We ran HSE06 on r²SCAN geometries on substitutional Ti on the Si site at a perfect 60° dislocation in silicon (space group Fd-3m, #227) (Burgers vector 1/2⟨110⟩, line along ⟨110⟩, glide plane (111), core structure: glide set, with a 5/7 ring and its core atoms paired along the line, one defect per 15.4 Å of line) (remark: the same calculation in r2SCAN missed its lab check) and found that its binding energy to the dislocation (positive if they attract, Fermi level 0.23 eV above the valence band) is 1.51 eV and its binding energy to the dislocation (positive if they attract, Fermi level 0.73 eV above the valence band) is 1.51 eV.
When P-site Bi in the core of the 90° P-core Shockley partial in indium(III) phosphide (space group F-43m, #216) (Burgers vector 1/6⟨112⟩, line along ⟨110⟩, glide plane (111), core structure: glide set, with the double-period reconstruction, one defect per 16.7 Å of line) is calculated with r2SCAN (remark: this method missed its lab check in Si), the binding energy to the dislocation (positive if they attract, charge 0) is 0.54 eV.
We ran r²SCAN on PBEsol geometries on P solute substituting for Ag at the edge dislocation with Burgers vector 1/2⟨110⟩ in elemental silver (space group Fm-3m, #225) (1/2⟨110⟩(111) slip system, dislocation line along ⟨112⟩, one defect every 9.9 Å along the dislocation) (remark: this method missed its lab check) and found that its binding energy to the dislocation (positive if they attract) is 0.24 eV.
We ran r2SCAN on substitutional Y on the Ga site at a mixed-type threading dislocation with b = a + c in gallium(III) nitride (space group P6<sub>3</sub>mc, #186) (1/3⟨11-23⟩(1-100) slip system, dislocation line along [0001], lowest-energy core configuration found, 1 defect per 10.4 Å of dislocation length) (remark: this method missed its lab check in Si; may not be converged with the cell's size; the clean core glided as it trapped holes) and found that its binding energy to the dislocation (positive if they attract, Fermi level 0.5 eV above the valence band) is 2.28 eV and its binding energy to the dislocation (positive if they attract, Fermi level 1.99 eV above the valence band) is 2.28 eV.